DFT results

rev-vdW-DF2 predicts that tin replacing one host atom in the outermost plane of the tantalum (110) surface has a height of Sn above the clean surface's top atoms of 0.37 Å, a displacement of Sn from the lattice site of 0.37 Å, a distance from Sn to the nearest Ta of 3.00 Å, a Bader charge of Sn of -0.59 e and a largest displacement of a host atom of 0.12 Å.

DD-PBE0 on HSE06 geometries predicts that a V_Hf center in hafnon (HfSiO4) (charge -1, spin 1/2, about C1 symmetry, nucleus: Hf with 8 O at 1.97 to 2.36 Å, 2.36 Å from the atom with the most spin) (remark: this charge is never the stable one) has a net spin on the atom (in its Voronoi cell) of -0.008 electrons.